sapphire (Al2O3), Hf-Ge pair (Hf_{Al}–Ge_{Al}), charge +1, spin 1/2, about C3 symmetry, nucleus: O with 1 Ge at 1.83 Å and 3 Al at 1.88 to 2.05 Å, 1.83 Å from the atom with the most spin, mean of 3 alike by hybrid DFT (HSE06) (remark: this charge is never the stable one) → isotropic ¹⁷O hyperfine coupling a -65.7 MHz, axial ¹⁷O hyperfine coupling b (A∥ = a + 2b) -11.0 MHz, quadrupole coupling eQVzz/h of ¹⁷O -3.83 MHz, field-gradient asymmetry η 0.77, net spin on the atom (in its Voronoi cell) 0.063 electrons, net s spin on the atom (in its PAW sphere) 0.007 electrons
monoclinic HfO2 in P21/c, Ba on Hf's site next to F on O's site, charge 0, spin 1/2, on the O site with 3 Hf at a mean 2.08 Å, about C1 symmetry, nucleus: O with 3 Hf at 2.00 to 2.88 Å, 1 O at 2.04 Å and 1 Ba at 2.45 Å, 2.04 Å from the atom with the most spin by PBEsol on HSE06 geometries (remark: this charge is never the stable one) → isotropic ¹⁷O hyperfine coupling a -46.9 MHz, axial ¹⁷O hyperfine coupling b (A∥ = a + 2b) -65.1 MHz, quadrupole coupling eQVzz/h of ¹⁷O -5.57 MHz, net spin on the atom (in its Voronoi cell) 0.400 electrons
MgO in Fm-3m, no. 225, Ga-F pair (Ga_{Mg}–F_{O}), charge +1, spin 1/2, about C4v symmetry, nucleus: O with 6 Mg at 2.07 to 2.11 Å, 4.66 Å from the atom with the most spin, mean of 4 alike by PBEsol on HSE06 geometries (remark: this charge is never the stable one) → isotropic ¹⁷O hyperfine coupling a -6.44 MHz, axial ¹⁷O hyperfine coupling b (A∥ = a + 2b) -0.38 MHz, quadrupole coupling eQVzz/h of ¹⁷O 0.10 MHz, net spin on the atom (in its Voronoi cell) 0.003 electrons
monoclinic ZrO2 in P21/c, Al on Zr's site next to interstitial F, charge -1, spin 1/2, about C1 symmetry, nucleus: O with 1 O at 2.07 Å and 3 Zr at 2.09 to 2.18 Å, 2.07 Å from the atom with the most spin by hybrid DFT (HSE06) (remark: this charge is never the stable one) → isotropic ¹⁷O hyperfine coupling a -54.0 MHz, axial ¹⁷O hyperfine coupling b (A∥ = a + 2b) -59.5 MHz, quadrupole coupling eQVzz/h of ¹⁷O -3.92 MHz, field-gradient asymmetry η 0.31, net spin on the atom (in its Voronoi cell) 0.354 electrons, net s spin on the atom (in its PAW sphere) 0.009 electrons
α-quartz SiO2 in P3221, Ag on Si's site, charge +1, spin 1, about C1 symmetry, nucleus: O with 1 Si at 1.70 Å and 1 Ag at 2.23 Å, 2.94 Å from the atom with the most spin by PBEsol on HSE06 geometries (remark: a lower, rearranged state exists; may be spin-contaminated) → isotropic ¹⁷O hyperfine coupling a -6.27 MHz, axial ¹⁷O hyperfine coupling b (A∥ = a + 2b) -25.4 MHz, quadrupole coupling eQVzz/h of ¹⁷O 1.44 MHz, net spin on the atom (in its Voronoi cell) 0.572 electrons
ordered Hf0.5Zr0.5O2 in Pc, no. 7, W-La pair (W_{Hf}–La_{Zr}), polar orthorhombic phase, Hf and Zr in alternate (001) planes, charge -1, spin 1, about C1 symmetry, nucleus: O with 1 W at 2.06 Å, 1 Hf at 2.15 Å and 1 Zr at 2.17 Å, 2.06 Å from the atom with the most spin by PBEsol on HSE06 geometries → isotropic ¹⁷O hyperfine coupling a 2.71 MHz, axial ¹⁷O hyperfine coupling b (A∥ = a + 2b) 2.05 MHz, quadrupole coupling eQVzz/h of ¹⁷O 2.55 MHz, net spin on the atom (in its Voronoi cell) 0.075 electrons